First-principles data

[DFT-LDA] Ag2Ti in P4/nmm: GH = 35.69 GPa, Young's modulus (Voigt–Reuss–Hill average) = 98.60 GPa, elastic modulus C11 = 214.9 GPa, elastic modulus C12 = 68.27 GPa, elastic modulus C13 = 129.6 GPa, elastic modulus C33 = 162.8 GPa
[GGA-PBEsol] In4P2AsSb in I-42m: GH = 26.69 GPa, Young's modulus (Voigt–Reuss–Hill average) = 69.17 GPa, elastic modulus C11 = 80.11 GPa, elastic modulus C12 = 44.70 GPa, elastic modulus C13 = 44.53 GPa, elastic modulus C33 = 79.96 GPa
[PET-OMat-S+D3(BJ) (machine-learned potential)] CdHgSb4S8 in C2/m: GH = 15.29 GPa, Young's modulus (Voigt–Reuss–Hill average) = 40.07 GPa, ω_max(Γ) of the simulation cell = 328.5 1/cm, mixing energy relative to HgSb2S4 and CdSb2S4 in the C2/m structure = 7.136 meV per atom, polycrystalline Poisson's ratio ν (Hill average) = 0.310
[PET-OMAD-S (machine-learned potential)] Al5InAs6 in C222: GH = 33.86 GPa, Young's modulus (Voigt–Reuss–Hill average) = 86.51 GPa, polycrystalline Poisson's ratio ν (Hill average) = 0.278, empirical-model Hv = 5.113 GPa, aggregate compressional wave velocity VP = 5.188 km s⁻¹, aggregate shear-wave velocity VS = 2.879 km s⁻¹
[SevenNet-l3i5 (machine-learned potential)] Ti2CuSn in P4/mmm: GH = 44.40 GPa, Young's modulus (Voigt–Reuss–Hill average) = 117.8 GPa, elastic modulus C11 = 139.1 GPa, elastic modulus C12 = 86.17 GPa, elastic modulus C13 = 102.4 GPa, elastic modulus C33 = 174.2 GPa
[PET-OMAD-S (machine-learned potential)] InAlB2N4 in Pm: GH = 126.2 GPa, Young's modulus (Voigt–Reuss–Hill average) = 321.1 GPa, polycrystalline Poisson's ratio ν (Hill average) = 0.272, aggregate compressional wave velocity VP = 8.921 km s⁻¹, aggregate shear-wave velocity VS = 4.994 km s⁻¹, θD from the mean sound velocity = 795.6 K
[PET-OMAD-S (machine-learned potential)] GaScAg2SSe3 in P1: GH = 10.28 GPa, Young's modulus (Voigt–Reuss–Hill average) = 29.04 GPa, polycrystalline Poisson's ratio ν (Hill average) = 0.413, aggregate compressional wave velocity VP = 3.688 km s⁻¹, aggregate shear-wave velocity VS = 1.423 km s⁻¹, θD from the mean sound velocity = 165.4 K
[MACE-MPA-0 (machine-learned potential)] AlInBeTe2Se2 in C2: GH = 21.40 GPa, Young's modulus (Voigt–Reuss–Hill average) = 54.42 GPa, ω_max(Γ) of the simulation cell = 452.7 1/cm, mixing energy relative to BeInAlSe4 and BeInAlTe4 in the I-4 structure = 11.64 meV per atom, polycrystalline Poisson's ratio ν (Hill average) = 0.272, aggregate compressional wave velocity VP = 3.794 km s⁻¹
[MACE-MPA-0 (machine-learned potential)] CoPt2Cu3 in Cmcm: GH = 61.78 GPa, Young's modulus (Voigt–Reuss–Hill average) = 165.9 GPa, ω_max(Γ) of the simulation cell = 218.8 1/cm, mixing energy relative to CoCu and PtCu in the P63/mmc structure = 6.693 meV per atom, polycrystalline Poisson's ratio ν (Hill average) = 0.343, aggregate compressional wave velocity VP = 4.386 km s⁻¹
[GGA-PBEsol] Sc3Na2RbS6 in Cm: GH = 27.06 GPa, Young's modulus (Voigt–Reuss–Hill average) = 69.22 GPa, polycrystalline Poisson's ratio ν (Hill average) = 0.279, aggregate compressional wave velocity VP = 5.465 km s⁻¹, aggregate shear-wave velocity VS = 3.026 km s⁻¹
[SevenNet-l3i5+D3(BJ) (machine-learned potential)] AuNaCs2O in P4/mmm: GH = 10.91 GPa, Young's modulus (Voigt–Reuss–Hill average) = 27.46 GPa, elastic modulus C11 = 39.70 GPa, elastic modulus C12 = 7.65 GPa, elastic modulus C13 = 8.80 GPa, elastic modulus C33 = 40.41 GPa
[PET-OMAD-S (machine-learned potential)] ZnRhHfSc in P4mm: GH = 41.90 GPa, Young's modulus (Voigt–Reuss–Hill average) = 111.5 GPa, elastic modulus C11 = 142.6 GPa, elastic modulus C12 = 109.8 GPa, elastic modulus C13 = 81.92 GPa, elastic modulus C33 = 155.1 GPa
[PET-OMat-S (machine-learned potential)] YCa2S3 in P-3m1: GH = 44.45 GPa, Young's modulus (Voigt–Reuss–Hill average) = 109.5 GPa, elastic modulus C11 = 123.9 GPa, elastic modulus C12 = 34.67 GPa, elastic modulus C13 = 44.67 GPa, elastic modulus C33 = 115.0 GPa
[PET-OMAD-S (machine-learned potential)] AlCuPt2 in Pmmm: GH = 77.68 GPa, Young's modulus (Voigt–Reuss–Hill average) = 206.6 GPa, polycrystalline Poisson's ratio ν (Hill average) = 0.330, aggregate compressional wave velocity VP = 4.565 km s⁻¹, aggregate shear-wave velocity VS = 2.302 km s⁻¹, θD from the mean sound velocity = 321.8 K
[PET-OMat-S (machine-learned potential)] Mo5RuRhAl in Pmm2: GH = 101.2 GPa, Young's modulus (Voigt–Reuss–Hill average) = 266.4 GPa, polycrystalline Poisson's ratio ν (Hill average) = 0.316, aggregate compressional wave velocity VP = 6.208 km s⁻¹, aggregate shear-wave velocity VS = 3.220 km s⁻¹, θD from the mean sound velocity = 434.0 K
[PET-OMAD-S (machine-learned potential)] InScAu2Si2 in P-6m2: GH = 47.18 GPa, Young's modulus (Voigt–Reuss–Hill average) = 122.2 GPa, elastic modulus C11 = 196.5 GPa, elastic modulus C12 = 93.76 GPa, elastic modulus C13 = 47.96 GPa, elastic modulus C33 = 145.2 GPa
[PET-MAD-S 1.6+D3(BJ) (machine-learned potential)] SrCaBiBr in R3m: GH = 14.50 GPa, Young's modulus (Voigt–Reuss–Hill average) = 36.47 GPa, elastic modulus C11 = 45.14 GPa, elastic modulus C12 = 18.14 GPa, elastic modulus C13 = 14.91 GPa, elastic modulus C33 = 40.34 GPa
[GGA-PBEsol] SrB2SiS6 in P1: GH = 29.51 GPa, Young's modulus (Voigt–Reuss–Hill average) = 73.89 GPa, polycrystalline Poisson's ratio ν (Hill average) = 0.252, aggregate compressional wave velocity VP = 5.412 km s⁻¹, aggregate shear-wave velocity VS = 3.117 km s⁻¹
[GGA-PBEsol] AgZnCl3 in P-31m: GH = 5.85 GPa, Young's modulus (Voigt–Reuss–Hill average) = 16.36 GPa, elastic modulus C11 = 69.54 GPa, elastic modulus C12 = 41.14 GPa, elastic modulus C13 = 10.81 GPa
[PET-OMAD-S (machine-learned potential)] MoV3 in Fm-3m: GH = 25.07 GPa, Young's modulus (Voigt–Reuss–Hill average) = 71.97 GPa, elastic modulus C11 = 265.6 GPa, elastic modulus C12 = 146.7 GPa, elastic modulus C44 = 12.82 GPa, polycrystalline Poisson's ratio ν (Hill average) = 0.436
[PET-MAD-S 1.6 (machine-learned potential)] TiPbAg2S2Se2 in C2: GH = 9.88 GPa, Young's modulus (Voigt–Reuss–Hill average) = 26.88 GPa, polycrystalline Poisson's ratio ν (Hill average) = 0.360, aggregate compressional wave velocity VP = 2.781 km s⁻¹, aggregate shear-wave velocity VS = 1.301 km s⁻¹, θD from the mean sound velocity = 149.9 K
[MACE-MPA-0 (machine-learned potential)] HgAg2SiSe4 in Pmn2_1: GH = 12.07 GPa, Young's modulus (Voigt–Reuss–Hill average) = 33.06 GPa, polycrystalline Poisson's ratio ν (Hill average) = 0.370, aggregate compressional wave velocity VP = 3.152 km s⁻¹, aggregate shear-wave velocity VS = 1.434 km s⁻¹, θD from the mean sound velocity = 160.7 K
[SevenNet-l3i5 (machine-learned potential)] AlAsO4 in Cmmm: GH = 133.3 GPa, Young's modulus (Voigt–Reuss–Hill average) = 328.4 GPa, polycrystalline Poisson's ratio ν (Hill average) = 0.232, aggregate compressional wave velocity VP = 8.804 km s⁻¹, aggregate shear-wave velocity VS = 5.199 km s⁻¹, θD from the mean sound velocity = 815.1 K
[PET-OMAD-S (machine-learned potential)] CdAs2 in I4_122, at 3 GPa: GH = 18.40 GPa, Young's modulus (Voigt–Reuss–Hill average) = 49.87 GPa, elastic modulus C11 = 59.76 GPa, elastic modulus C12 = 50.97 GPa, elastic modulus C13 = 51.83 GPa, elastic modulus C33 = 106.1 GPa
[PET-OMAD-S (machine-learned potential)] BaScAu2Ga2 in P-3m1: GH = 30.33 GPa, Young's modulus (Voigt–Reuss–Hill average) = 79.15 GPa, elastic modulus C11 = 144.7 GPa, elastic modulus C12 = 62.38 GPa, elastic modulus C13 = 31.88 GPa, elastic modulus C33 = 92.62 GPa
[EAM (force field)] Pd7Ti in Fm-3m: GH = 39.81 GPa, Young's modulus (Voigt–Reuss–Hill average) = 110.5 GPa, elastic modulus C11 = 193.0 GPa, elastic modulus C12 = 150.3 GPa, elastic modulus C44 = 60.33 GPa, polycrystalline Poisson's ratio ν (Hill average) = 0.388
[DFT-LDA] NbLiF6 in Fm-3m: GH = 24.42 GPa, Young's modulus (Voigt–Reuss–Hill average) = 62.41 GPa, elastic modulus C11 = 106.7 GPa, elastic modulus C12 = 16.97 GPa, elastic modulus C44 = 15.84 GPa
[PET-OMat-S (machine-learned potential)] RhIrMo2 in Pmm2: GH = 120.8 GPa, Young's modulus (Voigt–Reuss–Hill average) = 315.5 GPa, polycrystalline Poisson's ratio ν (Hill average) = 0.306, aggregate compressional wave velocity VP = 5.635 km s⁻¹, aggregate shear-wave velocity VS = 2.978 km s⁻¹, θD from the mean sound velocity = 403.2 K
[r²SCAN] KRbAs2F8 in C2: GH = 5.29 GPa, Young's modulus (Voigt–Reuss–Hill average) = 14.50 GPa, ω_max(Γ) of the simulation cell = 649.2 1/cm, mixing energy relative to KAsF4 and RbAsF4 in the C2 structure = 0.495 meV per atom, polycrystalline Poisson's ratio ν (Hill average) = 0.371, aggregate compressional wave velocity VP = 2.793 km s⁻¹
[GGA-PBEsol] AlLaLi2O4 in I-42m: GH = 54.62 GPa, Young's modulus (Voigt–Reuss–Hill average) = 142.5 GPa, elastic modulus C11 = 244.3 GPa, elastic modulus C12 = 79.55 GPa, elastic modulus C13 = 84.54 GPa
[GGA-PBEsol] Al2Ge2O7 in C2/m: GH = 74.77 GPa, Young's modulus (Voigt–Reuss–Hill average) = 196.0 GPa, polycrystalline Poisson's ratio ν (Hill average) = 0.311, aggregate compressional wave velocity VP = 7.904 km s⁻¹, aggregate shear-wave velocity VS = 4.140 km s⁻¹
[PET-OMat-S (machine-learned potential)] Co2MoB2 in I4/mmm: GH = 153.9 GPa, Young's modulus (Voigt–Reuss–Hill average) = 390.4 GPa, elastic modulus C11 = 410.8 GPa, elastic modulus C12 = 226.6 GPa, elastic modulus C13 = 182.3 GPa, elastic modulus C33 = 525.2 GPa